Calculated properties

W$_{7}$V$_{2}$Nb (015) in #10; DFT (r2SCAN); workfunction: 4.77 eV
Sc3MgN in Pm-3m, (110) surface; DFT (r2SCAN); workfunction: 3.55 eV
WC-type ZrTe (11$\bar{2}$0); DFT (r2SCAN); workfunction: 3.65 eV
V4N in P3121, (01-16) surface; DFT (r2SCAN); workfunction: 4.28 eV